Simulation summary

LiGaCr4Se8 [F-43m] by r²SCAN → occupation n_4s per Ga atom 1.1, barycentre of the filled part of the Ga 4s band referenced to the valence band edge E$_v$ -7.46 eV, occupation n_4p per Ga atom 1.6, occupation n_3d per Cr atom 4.7, barycentre of the filled part of the Cr 3d band referenced to the valence band edge E$_v$ -2.00 eV, occupation n_4p per Se atom 4.6
LaBiO$_4$ [P2$_1$/c] by HSE → calculated electronic band gap 2.20 eV
CeEuAu$_2$ [P2$_1$/m], Eu-151 Mossbauer data by r²SCAN → δ$_{IS}$ (Eu, rel. to EuF$_3$) -6.4 mm/s, europium nuclear quadrupole coupling e²Qq 9.73 mm/s, EFG tensor eigenvalue V$_{zz}$ for Eu 7.74 ×10²¹ V/m², Eu-site field-gradient asymmetry parameter 0.82
SmNiAs [P-6m2] by r²SCAN → EFG tensor eigenvalue V$_{zz}$ for Ni 5.20 ×10²¹ V/m², Ni-site field-gradient asymmetry parameter 0.00, magnitude of the Ni quadrupole coupling constant 20.4 MHz, highest ν$_{NQR}$(Ni) 10.2 MHz, EFG tensor eigenvalue V$_{zz}$ for As -3.04 ×10²¹ V/m², As-site field-gradient asymmetry parameter 0.00
LaBi$_2$Cu$_2$O$_4$Se$_2$ [I4/mmm] by r2SCAN+rVV10 → occupation n_5d per La atom 1.1, band center ε_5d − E$_F$ of occupied La states -3.89 eV, occupation n_4f per La atom 0.2, band center ε_4f − E$_F$ of occupied La states -2.64 eV, occupation n_6s per Bi atom 1.7, band center ε_6s − E$_F$ of occupied Bi states -9.46 eV
LiMgPd2Al2 [P-3m1] by r²SCAN → mean atomic volume 14.6 Å^3/atom
protactinium mononitride (PaN) [Fm$\bar{3}$m] by r²SCAN → Bader volume averaged over Pa sites 18.5 Å^3, Bader volume averaged over N sites 11.7 Å^3
thallium monofluoride (TlF) [Pbcm] by r2SCAN+rVV10 → EFG tensor eigenvalue V$_{zz}$ for Tl -15.0 ×10²¹ V/m², Tl-site field-gradient asymmetry parameter 0.09, EFG tensor eigenvalue V$_{zz}$ for F 1.65 ×10²¹ V/m², F-site field-gradient asymmetry parameter 0.35
La2ZnNiO6 [R-3] by r2SCAN+U shifted to the HSE06 gap → calculated absorption onset energy minus bandgap 0.53 eV, energy at which direct absorption first reaches 10 per micrometre 2.87 eV, α at 589 nm (direct transitions only) 0.00 per μm, ideal solar cell efficiency η (thickness L = 0.5 μm, direct absorption) 7.1 %
KPbMoF6 [P-31c] by r2SCAN+U → mean atomic volume 18.1 Å^3/atom
VSbS$_2$ [C2/c] by r²SCAN → magnetic moment 0.00 μB/atom
Ti$_3$CuO [Cmcm] by r²SCAN → density of states at the Fermi energy 0.74 per eV per atom